DFT results

ordered Ga0.5Al0.5N (P3m1), (11-20) surface, film thickness 9.4 Å | HSE06@PBE | calculated lowest direct bandgap: 3.719 eV